DFT results

| formula | system | functional | remark | barrier along the proposed path, relative to the adsorbed reactant [eV] |
|---|---|---|---|---|
| the reaction Ir(C2H4)(acac)* → Ir(C2H4)* + acac* on Ir(111) | acac: acetylacetonate | r²SCAN+rVV10//rev-vdW-DF2 | the same calculation in rev-vdW-DF2 missed its lab check; no saddle, and the path may rise further | 0.62 |